crystal & space group & theory & result \\
\hline
In$_3$RhSc$_3$Si$_2$ & P$\bar{6}$2m & PBEsol & enthalpy of formation -0.63 eV atom⁻¹ \\
Au$_4$ZrMg$_2$Ge & P4/mmm & SevenNet-0 (machine-learned potential) & Hill-averaged shear modulus G$_H$ 17.24 GPa; aggregate Young's modulus Y (VRH) 49.13 GPa; single-crystal elastic constant C11 138.4 GPa; single-crystal elastic constant C12 84.52 GPa; single-crystal elastic constant C13 102.9 GPa; single-crystal elastic constant C33 127.5 GPa \\